Simulation summary

Compound & System & Theory & Remark & E_ads − E_ads(clean surface), positive if weaker [eV] \\
\hline
SiH₃SiH₂ adsorbed on Mo(110) with a precoverage of 1.7 (CH₃)₃CN nm⁻² & supercell area of 1.75 nm² & optB88-vdW//rev-vdW-DF2 & the same calculation in rev-vdW-DF2 missed its lab check on clean surfaces; the clean surface's cell may differ in width & -0.16 \\
NH2NH adsorbed on Ir(111) precovered with 1.2 (MeCp) per nm² & 1.61 nm² cell & rev-vdW-DF2 & this method missed its lab check on clean surfaces; the clean surface's cell may differ in width & 0.33 \\
Al(CH3)3 adsorbed on Al/Ni-terminated NiAl(110) precovered with 3.7 (Cp) per nm² & 1.64 nm² cell & rev-vdW-DF2 & this method missed its lab check on clean surfaces; it may split as it lands; the clean surface's cell may differ in width; it binds differently on the clean surface & 0.22 \\
HCl adsorbed on Si-terminated CoSi2(111) precovered with 2.0 Co(Cp) per nm² & supercell area of 1.49 nm² & optB88-vdW//rev-vdW-DF2 & the same calculation in rev-vdW-DF2 missed its lab check on clean surfaces; the clean surface's cell may differ in width & -0.40 \\
Al(C2H5)3 adsorbed on Al-terminated θ-CuAl2(001) precovered with 8.2 Cl per nm² & 1.46 nm² cell & rev-vdW-DF2 & this method missed its lab check on clean surfaces; the surface itself rearranges; it binds differently on the clean surface & 0.57 \\
H-precovered Ru(0001) (3.9 H per nm²) with adsorbed Ru(CO)₄ & supercell area of 1.02 nm² & r²SCAN+rVV10//rev-vdW-DF2 & the same calculation in rev-vdW-DF2 missed its lab check on clean surfaces; a ligand is bound by another atom than usual; an adsorbed state may be short-lived; it may split as it lands; the search may have missed a lower arrangement of the layer & 0.12 \\
Al(C2H5)3 adsorbed on Al-terminated RuAl(100) precovered with 4.7 C2H5 per nm² & 1.07 nm² cell & optB88-vdW//rev-vdW-DF2 & the same calculation in rev-vdW-DF2 missed its lab check on clean surfaces; it binds differently on the clean surface & 0.76 \\
Mo(cyclo[CCHCHCHCHCH]) adsorbed on Si-terminated tetragonal MoSi2(112) precovered with 9.7 Si per nm² & supercell area of 1.24 nm² & rev-vdW-DF2 & this method missed its lab check on clean surfaces; the surface itself rearranges; the layer rearranges into a lower form than its reference; it binds differently on the clean surface & 0.62 \\
Si-precovered Rh(111) (15.9 Si per nm²) with adsorbed CH₃C(O)CHC(CH₂)O & supercell area of 1.57 nm² & rev-vdW-DF2 & this method missed its lab check on clean surfaces; the clean surface's cell may differ in width & 0.01 \\
AlI3 adsorbed on Al/Rh-terminated RhAl(110) precovered with 2.8 Me-amd per nm² & 1.77 nm² cell, Me-amd: N,N'-dimethylacetamidinate & optB88-vdW//rev-vdW-DF2 & the same calculation in rev-vdW-DF2 missed its lab check on clean surfaces; it may split as it lands; an adsorbed state may be short-lived; the clean surface's cell may differ in width & 0.38 \\
SiH₄ coadsorbed with a pre-existing Cp adlayer (1.9 per nm²) on Ni/Si-terminated NiSi(111) & supercell area of 1.54 nm² & r²SCAN+rVV10//rev-vdW-DF2 & the same calculation in rev-vdW-DF2 missed its lab check on clean surfaces; the clean surface's cell may differ in width & 0.04 \\
acac adsorbed on Co/Si-terminated CoSi(100) precovered with 15.4 Si per nm² & 1.56 nm² cell, acac: acetylacetonate & RPBE//rev-vdW-DF2 & the same calculation in rev-vdW-DF2 missed its lab check on clean surfaces; the surface itself rearranges; an adsorbed state may be short-lived; the layer is metastable; the clean surface's cell may differ in width & -0.03 \\
adsorbed C₆H₆ on the Si-terminated (111) surface of C54-phase TiSi₂ at a preadsorbed Si coverage of 18.4 atoms nm⁻² & supercell area of 1.36 nm² & optB88-vdW//rev-vdW-DF2 & the same calculation in rev-vdW-DF2 missed its lab check on clean surfaces; the surface itself rearranges; the layer rearranges into a lower form than its reference; an adsorbed state may be short-lived; the layer is metastable; it binds differently on the clean surface & -0.17 \\
CH3 adsorbed on Si-terminated IrSi(011) (axes b < a < c) precovered with 3.2 (Cp) per nm² & supercell area of 1.57 nm² & optB88-vdW//rev-vdW-DF2 & the same calculation in rev-vdW-DF2 missed its lab check on clean surfaces; the clean surface's cell may differ in width & 0.35 \\